Calculated properties

Compound; Symmetry; Functional; Result
Ga4PAsSb2; Pmm2; DFT-r2SCAN; lowest Γ-point phonon frequency excluding acoustic modes (imaginary reported as negative) 58.78 cm-1
BaLaZn2Sb2; P-3m1; DFT-PBEsol; "lowest Γ-point phonon frequency excluding acoustic modes (imaginary reported as negative) 75.15 cm-1; phonon resistivity ρph perpendicular to c at T = 300 K 81.18 μΩ cm; phonon-limited resistivity along the c axis at 300 K 102.2 μΩ cm; electron-phonon interaction constant lambda 0.613; electron mean free path at 300 K 2.851 nm"